tetragonal Ge2 Mn2 Th1 in I4/mmm | r2SCAN | average Bader volume of Th: 23.4 Å³ | average Bader volume of Mn: 13.9 Å³ | average Bader volume of Ge: 21.5 Å³
orthorhombic B2 Nb1 Zr1 in Amm2 | r2SCAN | average Bader volume of Zr: 12.9 Å³ | average Bader volume of Nb: 15.0 Å³ | average Bader volume of B: 10.9 Å³
tetragonal Be2 Se1 Te1 in P-4m2 | r2SCAN | average Bader volume of Be: 2.7 Å³ | average Bader volume of Te: 40.0 Å³ | average Bader volume of Se: 34.1 Å³
monoclinic I8 Pa2 S1 in C2/m | r2SCAN+rVV10 | average Bader volume of Pa: 20.7 Å³ | average Bader volume of S: 34.6 Å³ | average Bader volume of I: 52.2 Å³